a-InGaZnO₄ (cooling rate 3 K/ps), O atom (bonded to 2 Ga and 1 Zn; 3.10 Å from the defect) at interstitial H (charge +1; as a hydroxyl; nearest metals Ga at 2.3 Å, Zn at 2.4 Å, Zn at 2.5 Å, Ga at 2.6 Å and Zn at 3.2 Å) | HSE06 on r²SCAN geometries (remark: such values missed their lab check; a learned potential made the glass) | oxygen-17 quadrupolar coupling C_Q 4.81 MHz